crystal & symmetry & system & method & remark & result & lab value \\
\hline
surface dissociation step CH$_3$CH$_2$CHC* + * → CH$_3$CHCHC* + H* on Al/Ru-terminated RuAl(110) & - & - & optB88-vdW//rev-vdW-DF2 & not checked against measurements & energy change of the surface reaction, each species adsorbed on its own -0.18 eV & - \\
monoclinic gallium(III) oxide & - & Ge$_{Ga}$–N$_{O}$ complex, charge +1, spin 1/2, on the Ga site with 4 O at a mean 1.84 Å and the O site with 3 Ga at a mean 1.87 Å, about C1 symmetry, nucleus: Ga with 4 O at 1.82 to 1.87 Å, 3.39 Å from the atom with the most spin & PBEsol on HSE06 geometries & - & ⁶⁹Ga quadrupolar coupling constant C$_Q$ -16.5 MHz; Voronoi atomic spin population ρ -0.001 electrons & - \\
diamond-cubic Ge & Fd-3m & In on Ge's site next to P on Ge's site, at the measured lattice, charge 0, atom: In with 1 P at 2.56 Å and 3 Ge at 2.56 Å, part of the defect & r2SCAN ΔSCF & such values missed their lab check, which had only other elements; one k-point can split like atoms by about 0.3 eV & In 3d core-level shift with respect to In_Ge in the -1 charge state 0.53 eV; In 3d BE shift due to initial-state effects, relative to the In-on-Ge defect at q = -1 0.47 eV; In 3d XPS shift due to final-state effects (referenced to indium substituting for germanium in the -1 charge state) 0.06 eV & - \\
elementary step BH$_3$* → BH$_2$* + H* on Cl-covered Mo(321) with 7.2 preadsorbed Cl atoms per nm² & - & 1.11 nm² surface supercell & rev-vdW-DF2 & the layer rearranges into a higher form than its reference, and a lower one may exist & B-H bond length in the transition state (breaking bond) 1.71 Å; transition-state imaginary-mode wavenumber with immobile slab atoms, sign dropped 429 1/cm; transition-state net Bader charge of the adsorbate -0.86 e & - \\
zinc-blende GaP & F-43m & Ti on Ga's site, net spin 1 μB at charge 0 and 2 μB at charge -1 & HISS & this method missed its lab check & trap level E$_t$ − E$_v$ (0/−1) 1.64 eV; trap depth E$_c$ − E$_t$ (0/−1) 0.90 eV & GaP (F-43m): defect level below the conduction band 0.5 eV (for Ti, acceptor, substitutional, DLTS and DLOS), defect level below the conduction band 0.5 eV (for Ti, acceptor) \\
polar orthorhombic (Pca21) Hf$_{0.5}$Zr$_{0.5}$O$_2$ with Ge on 6.25% of the cation sites and Ti on 6.25% of the cation sites & - & cell relaxed to zero stress, single Hf$_{14}$Zr$_{14}$Ge$_2$Ti$_2$O$_{64}$ SQS, all units switched together via the tetragonal structure & DFT (PBEsol) & not checked against measurements & activation barrier for ferroelectric switching 34.3 meV per formula unit; total energy change on polarization reversal with the dopant configuration frozen 7.9 meV per formula unit; spontaneous polarisation along c, taken as half the switched charge 44.1 μC/cm² & - \\
hydroxylated monoclinic HfO2(001), with 7.6 bridging OH per nm², then modified (added HF: 5.7 per nm²) & - & recoil ejection of HfF from the surface, collective outward surface-normal kick of HfF, 5 Hf-O and 1 Hf-F substrate bonds, Hf 1.93 Å below the highest atom, 1.06 nm² cell, 0 K & DFT (r2SCAN) & - & average QTAIM charge of the O atoms directly bonded to it before the impulse -1.34 e & - \\
cubic yttria & Ia$\bar{3}$, cubic & point defect v$_{Y}$, 6-fold O-coordinated Y site, mean distance 2.28 Å, total magnetic moment 0 μB for q = -1 and 1 μB for q = -2, metastable configuration for q = -1 & DD-r2SCAN & one charge is never the lowest (negative U); a lower electronic state was found; one charge would lose its carrier to a band; such values missed their lab check & Franck–Condon relaxation energy in charge state -1 after a vertical transition from charge state -2 0.63 eV; Huang–Rhys factor S for relaxation in charge state -1 from the geometry of charge state -2 19; 1D effective phonon energy ħΩ, charge -1, -1/-2 CCD 22 meV; Franck–Condon relaxation energy in charge state -2 after a vertical transition from charge state -1 1.21 eV; Huang–Rhys factor S for relaxation in charge state -2 from the geometry of charge state -1 31; 1D effective phonon energy ħΩ, charge -2, -1/-2 CCD 34 meV & - \\
the aqueous conversion of [Zr(C6H5O)(OH)3(H2O)2] (distorted octahedral, singlet, ligand bound by 1 phenolic O) to [Zr(C6H5O)(OH)3(H2O)] (trigonal bipyramidal, singlet, ligand bound by 1 phenolic O) & - & balanced by liquid water; ligand, in any protonation state: phenolate & r2SCAN-D4/SMD//B3LYP-D4 with no outer waters & not checked against measurements & standard Gibbs energy change at 25 °C 21.5 kJ/mol & - \\
amorphous In-Zn oxide (In:Zn = 1:2) & - & Zn atom (bonded to 4 O; 2.92 Å from the defect) at an O vacancy holding one H (charge -1; as H on metal; the missing O was bonded to 4 Zn; nearest metals Zn at 1.7 Å, Zn at 1.7 Å, Zn at 1.9 Å, Zn at 2.3 Å and Zn at 3.2 Å) & DFT (r2SCAN) & not checked against measurements; a learned potential made the glass; it may ionize in a larger cell; metals trap two of the electrons, and in HSE06 such forms are almost never as stable as charge +1; without the cell's charged background, about 0.2 eV higher per unit of positive charge; with the core hole its sign may differ & Zn 1s binding energy shift in the initial-state approximation, relative to the Zn mean in the pristine film 0.03 eV; initial-state Zn 1s core-level shift (CLS) from the same atom's binding energy in the pristine structure 0.08 eV & - \\
cyclo-C(CHCH$_3$)CHCHCHCH adsorbed on the Co/Si-terminated CoSi$_2$(110) surface & - & - & rev-vdW-DF2 & this method missed its lab check & adsorption energy E$_{ads}$ (negative = bound) -2.22 eV; formation energy referenced to gas-phase CH$_4$ and H$_2$ 6.06 eV & - \\
zinc oxide & - & point defect Mo$_{Zn}$, charge +3, spin 1/2, about Cs symmetry, nucleus: Mo with 5 O at 1.79 to 2.16 Å, part of the defect and with the most spin & hybrid DFT (HSE06) & - & Voronoi atomic spin population ρ 0.793 electrons; net s-electron spin within the atom's projector augmented-wave sphere 0.003 electrons; PAW-sphere p spin population of the atom -0.002 electrons; atomic d spin population ρ$_d$ (PAW sphere) 0.740 electrons; N$_f$↑ − N$_f$↓ in the atom's PAW sphere 0.001 electrons & - \\
the first transition state in the aqueous cleavage of the Nb-O bond of NbO(OH)2-ONbO(OH)2 (a cluster model of Nb2O5) by HCl & - & 3 further explicit waters, etchant at 1 mol/L, its parts already together, a path on which the metal first binds the new group; at this point: Nb-Cl forms & B3LYP-D4/C-PCM & - & imaginary frequency (absolute value) 49 1/cm & - \\
antipolar orthorhombic (Pbca) ZrO2 with La on 6.25% of the cation sites and Ta on 6.25% of the cation sites & - & clamped to the polar phase's (001) plane at -2% biaxial strain, in its own lowest orientation, one quasi-random Zr28La2Ta2O64 cell & r2SCAN+rVV10 & - & mean q$_B$(La) 2.15 e; mean q$_B$(Zr) 2.69 e; mean q$_B$(Ta) 3.04 e; mean q$_B$(O) -1.34 e & - \\
clean (100)-oriented TiN surface & - & C atom (bonded to H and 2 C, and to Ti of the surface; one of 2 alike) of intact adsorbed CoCp(CO)2, areal coverage of 0.86 per square nanometer & r2SCAN+rVV10 & partly dissociated, with a bond stretched by over 18% & carbon–hydrogen bond length 1.09 Å; smallest bond length d(C–C) 1.41 Å; longest C–C bond 1.43 Å; carbon–titanium bond distance to the surface 2.63 Å; height above the topmost non-hydrogen atom of the adsorbate-free surface 2.4 Å & - \\
Ta5 cluster adsorbed on monolayer MoSe$_2$ & - & lowest-energy non-flat-lying structure & r2SCAN+rVV10 & - & shortest Ta-Ta distance in the cluster 2.54 Å; distance to the nearest surface Se atom 2.51 Å; Q$_{Bader}$ of the cluster 2.05 e; Σm_Hirshfeld over the cluster atoms (spin only) 1.4 Bohr magnetons; adhesion energy relative to the free cluster frozen in its supported geometry (positive = bound) 4.75 eV & - \\